DFT results

Bi3In3S2Se2Te5 [Cm] by PET-MAD-S 1.6+D3(BJ) (machine-learned potential) → E_form -0.44 eV per atom